Simulation summary

compound, symmetry, system, functional, remark, result
anatase (TiO₂), -, "(001) in-plane biaxial strain of +3%, no out-of-plane cell relaxation", DFT (PBEsol), -, strain energy per atom 29.38 meV per atom; average in-plane stress (σxx + σyy)/2 (tensile > 0) 12.78 GPa
InSb₃Te₆, Cm, +5.4% [001]/[010] shear strain, r2SCAN+D3(BJ), -, strain energy per atom 6.140 meV per atom; shear stress 1.117 GPa
Ti₆BSi₂, P6̄2m, +3% [11̄00]/[0001] shear strain, PET-OMAD-S (machine-learned potential), -, strain energy per atom 4.293 meV per atom; shear stress 3.214 GPa
ordered CuIn₀.₅Al₀.₅O₂, P2/m, +0.75% axial strain in the [010] direction, SevenNet-0+D3(BJ) (machine-learned potential), -, strain energy per atom 0.305 meV per atom; uniaxial tensile stress (negative in compression) 1.073 GPa
Mn₂InB₂, Cmmm, +5.4% [001]/[100] shear strain, PET-OMat-S (machine-learned potential), -, strain energy per atom 10.73 meV per atom; shear stress 5.991 GPa
TiNiSi, F4̄3m, -3.6% (110) biaxial strain, PET-MAD-S 1.6 (machine-learned potential), -, strain energy per atom 44.76 meV per atom; average in-plane stress (σxx + σyy)/2 (tensile > 0) -15.19 GPa
Co₃Pt₂Ni₃, P4̄m2, "(001) in-plane biaxial strain of +1.6%, no out-of-plane cell relaxation", SevenNet-l3i5 (machine-learned potential), -, strain energy per atom 9.126 meV per atom; average in-plane stress (σxx + σyy)/2 (tensile > 0) 7.167 GPa
Ag2ZnGeS4, I-4, +1.5% biaxial strain in the (001) plane, DFT (LDA), -, strain energy per atom 1.823 meV per atom; average in-plane stress (σxx + σyy)/2 (tensile > 0) 1.023 GPa
WMo₂AlN₄, Cm, +1.5% (001) biaxial strain, MACE-MPA-0 (machine-learned potential), -, strain energy per atom 3.534 meV per atom; average in-plane stress (σxx + σyy)/2 (tensile > 0) 3.209 GPa
hcp Cu, P63/mmc, +2% uniaxial strain along [11-20], EAM (force field), -, strain energy per atom 1.604 meV per atom; uniaxial tensile stress (negative in compression) 2.067 GPa
NaCoZr₂F₁₁, C2/m, "uniaxial ε_[010] = +2%, ε⊥ = 0", PET-OMat-S (machine-learned potential), -, strain energy per atom 2.336 meV per atom; uniaxial tensile stress (negative in compression) 2.459 GPa
Bi₂Se₂Te, -, "2D sheet, biaxially strained in plane by +0.8%", CHGNet 0.3.0 (machine-learned potential), -, strain energy per atom 0.184 meV per atom; avg. in-plane σ2D (tension > 0) 0.095 N/m
ordered Nb₀.₇₅Ta₀.₂₅O₂, C222, -2% (100) biaxial strain, PET-OMat-S (machine-learned potential), -, strain energy per atom 6.168 meV per atom; average in-plane stress (σxx + σyy)/2 (tensile > 0) -4.148 GPa
Nb₃Mo₃CoAg, R3, +1.5% (0001) biaxial strain, MACE-MPA-0 (machine-learned potential), -, strain energy per atom 4.609 meV per atom; average in-plane stress (σxx + σyy)/2 (tensile > 0) 2.970 GPa
RuCo3Si8, Cmmm, -2.25% biaxial strain in the (001) plane, DFT (PBEsol), doubtful, strain energy per atom 11.51 meV per atom
W₃MoCrN₅, P3m1, +0.5% axial strain in the [0001] direction, SevenNet-l3i5 (machine-learned potential), -, strain energy per atom 0.455 meV per atom; uniaxial tensile stress (negative in compression) 2.840 GPa